[PBEsol] magnesium monoxide [Fm-3m, No. 225], +1.5% shear deformation between [001] and [110]: theoretical minimum vertical band gap = 4.562 eV [experiment: unstrained MgO (Fm-3m): band gap 7.7 eV (approximate)]